In9Co2Ca (P6/mmm), point defect Fe_Co, 1-in-6 replacement | r2SCAN | DOS within ~0.4 eV of EF: 0.321 states/eV per atom
Al5Ag (P-3m1) | r2SCAN | DOS within ~0.4 eV of EF: 0.361 states/eV per atom
PdLaSi (P63/mmc), point defect Sn_Si, 1-in-8 replacement | HSE06 | DOS within ~0.4 eV of EF: 0.547 states/eV per atom
TaGeTe4, point defect Bi_Ge in a sheet, 1-in-6 replacement | PBEsol | DOS within ~0.4 eV of EF: 0.337 states/eV per atom